Simulation summary

Ba2SrB6O12 [R-3c]; r²SCAN; wavenumber of the most intense infrared band 1250 cm⁻¹; highest infrared intensity among the vibrational modes 6004 km/mol; total infrared absorption intensity 15916 km/mol; highest polar LO phonon frequency 1516 cm⁻¹
LiMnBO3 [P-6]; r²SCAN+U and HSE06; wavenumber of the most intense infrared band 1232 cm⁻¹; highest infrared intensity among the vibrational modes 2356 km/mol; total infrared absorption intensity 4062 km/mol; highest polar LO phonon frequency 1379 cm⁻¹
monoclinic C4H12Cl2FeO4 [P21/c, #14]; r²SCAN+rVV10 and HSE06; wavenumber of the most intense infrared band 3448 cm⁻¹; highest infrared intensity among the vibrational modes 4007 km/mol; total infrared absorption intensity 9436 km/mol; highest polar LO phonon frequency 3498 cm⁻¹
orthorhombic MoNNa3O3 [Pmn21, #31]; r²SCAN; wavenumber of the most intense infrared band 724 cm⁻¹; highest infrared intensity among the vibrational modes 814 km/mol; total infrared absorption intensity 3324 km/mol; highest polar LO phonon frequency 1018 cm⁻¹
rock-salt magnesium monosulfide [Fm-3m, #225]; r²SCAN; wavenumber of the most intense infrared band 236 cm⁻¹; highest infrared intensity among the vibrational modes 1125 km/mol; total infrared absorption intensity 1125 km/mol; highest polar LO phonon frequency 407 cm⁻¹ [expt.: zone-centre LO phonon = 430 cm⁻¹ (NaCl type)]
indium orthovanadate-V; r²SCAN; wavenumber of the most intense infrared band 670 cm⁻¹; highest infrared intensity among the vibrational modes 2040 km/mol; total infrared absorption intensity 8389 km/mol; highest polar LO phonon frequency 864 cm⁻¹
orthorhombic B2CsNbO6 [Pmn21, #31]; r²SCAN; wavenumber of the most intense infrared band 1319 cm⁻¹; highest infrared intensity among the vibrational modes 4311 km/mol; total infrared absorption intensity 14545 km/mol; highest polar LO phonon frequency 1523 cm⁻¹
orthorhombic Br6SrTh [Pmma, #51]; r²SCAN+rVV10 and r²SCAN; wavenumber of the most intense infrared band 115 cm⁻¹; highest infrared intensity among the vibrational modes 280 km/mol; total infrared absorption intensity 1020 km/mol; highest polar LO phonon frequency 188 cm⁻¹